DFT results

Formula, Space group, System, Method, Remark, Overall reaction energy per atom removed [eV]
"α-AlF3(01-12), five-coordinated site", -, "reaction Al* + 3 F* + CO(g) → Al vacancy + AlF3(CO)(g) at a top Al atom (originally bonded to 5 F), 1.92 nm² cell", HSE06-D3(BJ)//r2SCAN+rVV10, not checked against measurements, 4.54
bulk solid phase of ScF3, Pm-3m, etch reaction ScF3(s) + 2 HI(g) → ScFI2(g) + 2 HF(g), r2SCAN+rVV10, -, 4.14